Simulation summary

r2SCAN+rVV10 predicts that monoclinic GaGeO2(AsO4) in #5 has a modulus of rigidity (G) of 17 GPa and an E of 43 GPa.